| compound | space group | theory | remark | total magnetic moment per atom [μ_B/atom] |
|---|---|---|---|---|
| Y3B | P-31m | r2SCAN meta-GGA | the magnetic order is undecided | 0.0 |